Calculated properties

Within r2SCAN+rVV10, H at an S vacancy near the interface of hexagonal BN with monolayer MoS$_2$ (distance to interface 1 = 1.5 Å, in 1L-MoS$_2$) (remark: one site in one model; the defect moves or rebonds away from this site; includes a wider rearrangement of the stack; not checked against measurements) is found to have a binding energy (positive if bound) relative to interstitial H 0.5 Å into the h-BN (Fermi level at the VBM of monolayer MoS2) of 0.58 eV and a binding energy (positive if bound) relative to interstitial H 0.5 Å into the h-BN (Fermi level at mid-gap of monolayer MoS2) of 0.84 eV.